Compound & Space group & System & Method & Remark & Substitutional energy [eV] \\
\hline
Sr$_3$PdP$_4$ & #71 & Ca-on-Sr substitution (8-fold site), 1 out of 12 & DFT (PBEsol) & - & 0.17 \\
Ac$_2$NOCl & #156 & I-on-Cl substitution, 1 out of 9 & DFT (r2SCAN) & - & 1.48 \\
Mo$_2$RuAl$_5$ & #123 & Ag-on-Ru substitution, 1 out of 4 & DFT (PBEsol) & - & 0.17 \\
tetragonal spinel CuRh$_2$O$_4$ & - & Se-on-O substitution, 1 out of 16 & hybrid DFT (HSE06) & doubtful: it includes the strain energy of another functional's geometry & 1.93 \\
WTi$_2$SiC$_4$ & #6 & Ge-on-C substitution (next to 1 Si, 2 Ti and 1 W), 1 out of 16 & DFT (r2SCAN) & - & 2.29 \\
CuSn2GaO4 & C2/m & F substituting for O (next to 1 Ga and 3 Sn), 1 in 16 & DFT (r2SCAN) & - & 0.27 \\
Sr$_3$MgIn & #15 & Cd-on-In substitution, 1 out of 6 & DFT (r2SCAN) & - & 0.56 \\
Ti2Ni2Cu2InAl & P-4m2 & W substituting for Ti (14-fold site), 1 in 8 & DFT (r2SCAN) & - & 2.00 \\